First-principles data

| formula | symmetry | method | D(E_F) [per eV per atom] |
|---|---|---|---|
| orthorhombic MgTi4 | Immm | DFT (r2SCAN) | 0.76 |